Calculations on neighbouring Se vacancies within a single Se atomic plane of free-standing monolayer 1T-SnSe2 with r²SCAN+rVV10 (remark: a shallow level, mostly set by the cell's size; depends on the cell's size; such values missed their lab check) yield a (+/2+) level relative to the valence band maximum of 0.28 eV, a (+/2+) level's depth below the conduction band minimum of 0.83 eV and a defect level ε(+2/+1) with respect to the vacuum level of -6.06 eV.

Calculations on oxygen vacancy with 2 incorporated hydrogen atoms near the interface of amorphous Al2O3 on amorphous In3GaZn2O8 (in the amorphous In3GaZn2O8, 6.7 Å away from interface 2) with HISS (remark: one site in one model; the defect moves or rebonds away from this site; a lower structure may be missing; the passivant doesn't stay bonded at the defect; an unsure charge correction; not checked against measurements) yield a reaction energy for defect passivation using H2 molecules as source or sink of atoms, Fermi level at the middle of the amorphous In3GaZn2O8 band gap (exothermic negative) of -2.80 eV.